Simulation summary

At the r²SCAN level, tetragonal TaCo5Al4 (P4/mmm) (pressure: 6 GPa) shows a change in cell volume of -2.679 %.

At the GGA-PBEsol level, hexagonal Ga5C3N (P63mc) shows a lowest zone-center optical phonon frequency (negative if imaginary) of 47.97 cm-1.